Computed values

AlAu₃Sr₂ (space group Pmm2, No. 25) was studied in r²SCAN, where its permittivity at 633 nm (ε1) equals -6.2 and its permittivity at 633 nm (ε2) equals 6.7.